Simulation summary

Calculations on the (010) surface of orthorhombic Y2Ni2Ga [Immm, orthorhombic] (film 7.9 angstroms in thickness) with DFT-PBEsol yield a WF of 3.89 eV.